Simulation summary

Crystal  System  Theory  Remark  Result
loss of H⁺ from the neutral complex [SiF3(OH)(H2O)] to give [SiF3(OH)2]⁻ in water  -  PBE0-D3(BJ)/SMD//B3LYP-D4 with no outer waters and a literature proton hydration energy  the same calculation in ωB97M-V/SMD missed its lab check; the method's mean absolute error on like measurements is 4.1 log units  ionisation constant pKa at 25 °C -1.6
Ge–Te bond cleavage in GeH2(OH)-TeGeH3 (a cluster model of GeTe) by H3PO4 in aqueous solution  3 further explicit waters, etchant at 1 mol/L, direct path with no adduct  B3LYP-D4/C-PCM  this method missed its lab check; the vibrations don't confirm a saddle  free energy difference at 25 °C between the two points that fix the ωB97M-V barrier (upper minus lower) 82.3 kJ mol⁻¹
Si-doped monoclinic (P21/c) ZrO2 with 6.25% of the cation sites substituted, the dopants filling adjacent cation planes in turn, normal to the polar phase's c axis  stress-free, Zr30Si2O64 cell  r2SCAN+rVV10  the monoclinic phase is strongly distorted  CN_eff(Si) 4.0; average bond length of Si 1.665 angstrom; CN_eff(Zr) 6.4; average bond length of Zr 2.130 angstrom; CN_eff(O) 3.1; average bond length of O 2.078 angstrom
P-doped silica glass (PSG, atomic P/Si = 1/8, Si32P4O74 supercell)  reaction P=O + NH3 → P(NH2)-OH of one molecule with one P=O bond, at one 1.45 Å bond picked for a low transition state, with the attacked P bonded to 4 O, and the double bond's O to 1 P  r2SCAN+rVV10  barely checked against measurements; the glass is a bond-switching model; other bonds change too; probably about 0.2 eV too low, to judge by coupled cluster on molecules; includes the molecule's move from another atom, where it may react more easily  E_a (from the molecule's lowest state next to the bond) 1.62 eV